Compound & Space group & Case & Functional & Remark & Result & observed \\
\hline
rhombohedral Cs₂SrS₂O₈ & R3̄m, no. 166 & - & HSE06 hybrid DFT & - & mass density 4.087 g/cm^3; mean NN distance 1.781 Å; lattice parameter a 5.708 Å; S-site bond length averaged over the 4 nearest neighbours 1.472 Å & - \\
trigonal Al₆Se₅S & P3m1, no. 156 & +1.5% (0001) biaxial strain & PBEsol+D3 & - & calculated energy band gap 1.1 eV & - \\
rhombohedral TiCo₂Al₂ & R3m, no. 160 & - & DFT (PBEsol) & - & cell volume per atom 13 A^3/atom & - \\
Mn2CoPt2Pd3 & Amm2 & - & r2SCAN meta-GGA & - & DOS near EF (about ±0.2 eV) 0.497 states/eV per atom; spin polarization near the Fermi level -25.90 %; maximum site-projected spin moment 4.053 Bohr magnetons & - \\
orthorhombic Rh₂GaAs & Pmc2₁, no. 26 & - & HSE12 & - & DOS near EF (about ±0.2 eV) 0.251 states/eV per atom & - \\
Cr3NbHf2N6 & P3m1 & at 5 GPa & HSE06 hybrid DFT & - & DOS near EF (about ±0.4 eV) 0.167 states/eV per atom; spin polarization near the Fermi level -34.94 %; maximum site-projected spin moment 2.664 Bohr magnetons & - \\
triclinic Ge₃AsO₄F₃ & P1, no. 1 & - & DFT (PBEsol) & - & calculated energy band gap 3.5 eV & - \\
tetragonal CsKNa₂Te₂ & I4̄m2, no. 119 & - & r2SCAN meta-GGA & - & electron band mass 0.25 m_0 & - \\
orthorhombic PtAg₃Cu₄ & Pmm2, no. 25 & - & SevenNet-0 (machine-learned potential) & - & cell volume per atom 15 A^3/atom & - \\
Mn2GeAl & P4/mmm & - & HSE03 & - & net spin moment 1.5 μB per atom & - \\
CoSi2 & C2/m & - & DFT (PBEsol) & - & DOS near EF (about ±0.2 eV) 0.404 states/eV per atom; Hill shear modulus 76.11 GPa; E_VRH 199.6 GPa; polycrystalline Poisson's ratio ν (Hill average) 0.311; longitudinal sound velocity vl (polycrystalline) 7.327 km/s; vt (polycrystal) 3.837 km/s & CoSi2 (Fm-3m): Young's modulus 160 GPa \\
tetragonal Ba₂FeZnN & P4/mmm, no. 123 & - & SevenNet-l3i5 (machine-learned potential) & not the ground state & compression modulus 49 GPa & - \\
rhombohedral C₁₂H₁₂CrO₆ & R3, no. 146 & 1.5 GPa & rVV10 & without LO-TO splitting & ω_max(Γ) 3159 1/cm & - \\
monoclinic InLuGe₂O₇ & C2/m, no. 12 & - & HSE06 hybrid DFT & - & calculated direct gap Eg,dir 4.702 eV; median optical transition energy 11.43 eV & - \\
tetragonal La₂Ni₃MnSi₄ & P4̄m2, no. 115 & - & r2SCAN meta-GGA & - & cell volume per atom 17 A^3/atom & - \\
SrAsH & R3m & -0.75% biaxial strain in the (0001) plane & r2SCAN-L & - & electron band mass 0.39 m_0 & - \\